With GGA-PBEsol, we obtain for a (001) film of ScNiAl2 (about 13 Å thick, with Zn for the outermost Al) a work function of 4.19 eV.
With r²SCAN, we obtain for W4VNb5(101) surface (P4/mmm, #123) (9.4 Å film) a work function of 3.83 eV.
Calculations on a neutral As vacancy in Rh2Ni2AsP (P4mm) (24-atom cell) with OFR2 (remark: doubtful: the average over energy may be far from the value at the Fermi level itself, and can even change the other way) yield a density of states within about 0.4 eV of the Fermi level of 0.781 states/eV per atom.
Calculations on SnMnTl2Cl6 (R-3, #148) with GGA-PBEsol (remark: not the ground state) yield an elastic Debye temperature of 135.0 K.
Calculations on TaV3CrRh (Pm) with r²SCAN yield a density of states within about 0.4 eV of the Fermi level of 0.689 states/eV per atom and an energy of mixing from V4CrRh and Ta4CrRh in the Cmmm structure of 30.82 meV/atom.
Calculations on As(P) in InK3P2 (C2/c, #15) (1 in 8) with r²SCAN yield a lattice constant a of 10.29 Å, a lattice constant b of 14.54 Å, a lattice constant c of 6.823 Å, a mean distance from the doped site to its 2 nearest neighbours of 2.733 Å and a change in volume per atom of 0.904 %.
With MACE-MPA-0 (machine-learned potential), we obtain for S substituting for O (next to 2 H and 1 Se) in CaH4SeO6 (C2/c) (1 in 12) a substitution energy of 2.43 eV.
Calculations on TaBa2S2Se2 (I4/mmm, #139) with GGA-PBEsol yield a bulk modulus of 66 GPa.